1. Na6OTe2 (space group No. 225): PBEsol lowest optical phonon at the zone centre (negative if imaginary) 27.36 cm⁻¹, birefringence (extraordinary less ordinary index) 0.000